compound; space group; case; method; result
RbKHgSb; P-3m1, trigonal; -; MS-B86bl; "near-Fermi-level density of states (DOS, window half-width ≈ 0.2 eV) 0.500 states/eV per atom; ΔE (vs. P-6m2 phase) -2.83 meV per atom"
MgZnBiSbN₄; Pc, monoclinic; -; PBEsol; average volume per atom 14.8 A^3/atom
MnCoGa; I4mm, tetragonal; -; HSE06; calculated bandgap 0.00 eV
ZnAg₇; Fm-3m, cubic; -; GFN1-xTB (tight binding); incompressibility 92 GPa
Pb₄GeSe₃Te₂; R-3m, rhombohedral; -; HSE06; calculated bandgap 0.68 eV
Sr₂LuBiO₆; C2/m, monoclinic; -; MACE-MPA-0 (machine-learned potential); "Hill shear modulus 63.34 GPa; aggregate Young's modulus Y (VRH) 162.5 GPa; Poisson's ratio (Voigt–Reuss–Hill average) 0.282; longitudinal wave velocity of the polycrystalline aggregate 5.362 km/s; polycrystalline shear wave velocity 2.952 km/s; Debye temperature from elastic constants 397.5 K"
Ti2CrIr2NiGa2; P-4m2; -; LDA (VWN); "near-Fermi-level density of states (DOS, window half-width ≈ 0.2 eV) 0.575 states/eV per atom; spin polarisation near the Fermi level -28.58 %; largest atomic spin magnetic moment 1.193 μ_B"
In₂GaS; Cmcm, orthorhombic; -3% (010) biaxial strain, out-of-plane dimension fixed; HSE06; calculated bandgap 0.00 eV